DFT results

CeRu2CP [Cmcm, no. 63] by PBEsol -> formation energy -0.67 eV/atom